Simulation summary

rev-vdW-DF2 gives SnGeS2 (space group P21/m) a harmonic average of the effective mass of holes over crystal directions of 0.460 m0.
GGA-PBEsol gives ordered Ba0.5Sr0.5TiO3 (space group Imm2, #44) (remark: doubtful) a harmonic average of the effective mass of holes over crystal directions of 1.255 m0.
GGA-PBEsol predicts that ordered Al2P0.5Sb0.5Bi (space group Pmm2, #25) (remark: doubtful: the gap is so narrow that the bands may be inverted) has a harmonic average of the effective mass of holes over crystal directions of 0.082 m0.
r²SCAN+rVV10 predicts that alpha-B6O (+1.6% axial strain along [1-100] at fixed cross-section) (remark: doubtful) has a harmonic average of the effective mass of holes over crystal directions of 0.499 m0.
GGA-PBE predicts that cubic Sr2NiWO6 (space group Fm-3m) (at 2 GPa) (remark: doubtful) has a harmonic average of the effective mass of holes over crystal directions of 0.708 m0.
GGA-PBEsol gives Cd6ZnSTe6 (space group Cm, #8) (+1% (100) biaxial strain) a harmonic average of the effective mass of holes over crystal directions of 0.151 m0, a strain energy of 1.272 meV atom⁻¹ and an avg. in-plane stress (+ = tension) of 0.749 GPa.
GGA-PBEsol gives Mg3S2Se (space group Cm, #8) (remark: doubtful) a harmonic average of the effective mass of holes over crystal directions of 0.767 m0.
GGA-PBEsol predicts that CuIn2Se3Br (space group P1) (+2% uniaxial strain along [100]) has a harmonic average of the effective mass of holes over crystal directions of 0.577 m0.
GGA-PBE predicts that ordered AlP0.75As0.25 (space group R3m, #160) has a harmonic average of the effective mass of holes over crystal directions of 0.338 m0.
GGA-PBE predicts that ordered Mg0.6Zn0.4S (space group Immm, #71) (remark: doubtful) has a harmonic average of the effective mass of holes over crystal directions of 0.544 m0.
GGA-PBE predicts that BaPSe3 (space group P2_1/c, #14) has a harmonic average of the effective mass of holes over crystal directions of 1.093 m0.
BLYP predicts that GeTiO4 (space group F-43m, #216) (remark: doubtful) has a harmonic average of the effective mass of holes over crystal directions of 2.334 m0.
GFN1-xTB (tight binding) gives beta-Si3N4 (-2% (10-10) biaxial strain) a harmonic average of the effective mass of holes over crystal directions of 1.715 m0, a strain energy of 10.06 meV atom⁻¹ and an avg. in-plane stress (+ = tension) of -7.239 GPa.
WC gives Sr2ScNbO6 (space group Pmm2, #25) (remark: doubtful) a harmonic average of the effective mass of holes over crystal directions of 1.463 m0.
LDA predicts that MoSeTe (space group R3m) has a harmonic average of the effective mass of holes over crystal directions of 1.044 m0, a Hill-averaged shear modulus GH of 34.77 GPa, a Young's modulus E in the Hill approximation of 84.59 GPa, a C11 of 163.7 GPa and a C12 of 41.49 GPa.
r²SCAN predicts that CaPbZr2O6 (space group P4/mmm, #123) (remark: doubtful) has a harmonic average of the effective mass of holes over crystal directions of 1.828 m0.
GGA-PBE gives ZrGeSi2O8 (space group P2/m) (-2% biaxial strain in the (100) plane) a harmonic average of the effective mass of holes over crystal directions of 1.732 m0, a strain energy of 9.699 meV atom⁻¹ and an avg. in-plane stress (+ = tension) of -7.991 GPa.
r²SCAN+rVV10 gives ordered WSe0.5Te1.5 (space group P-3m1, #164) (P-3m1 atomic arrangement with 20% mixed pairs) a harmonic average of the effective mass of holes over crystal directions of 0.637 m0 and a total energy with respect to the P3m1 configuration with 20% unlike-atom pairs of 1.131 meV atom⁻¹.
GGA-PBE predicts that ordered Ge0.25Si0.75 (space group P3m1, #156) has a harmonic average of the effective mass of holes over crystal directions of 0.203 m0.
GGA-PBEsol gives Ba2TiSnO6 (space group P4/mmm, #123) (remark: doubtful) a harmonic average of the effective mass of holes over crystal directions of 1.103 m0.
LDA gives ordered In0.75Ga0.25P (space group Amm2, #38) (+1.5% (001) biaxial strain) a harmonic average of the effective mass of holes over crystal directions of 0.135 m0, a strain energy of 3.317 meV atom⁻¹ and an avg. in-plane stress (+ = tension) of 1.480 GPa.
GGA-PBE predicts that Si3Se2O4 (space group C2, #5) has a harmonic average of the effective mass of holes over crystal directions of 1.356 m0.
vdW-DF-C09 predicts that ordered Sc0.6In0.4N (space group R-3m, #166) (uniaxially strained by -2% along [0001]) has a harmonic average of the effective mass of holes over crystal directions of 0.405 m0.
rSCAN predicts that tetragonal K2SnCl6 (+3% axial strain along [001] at fixed cross-section) (remark: doubtful) has a harmonic average of the effective mass of holes over crystal directions of 2.495 m0.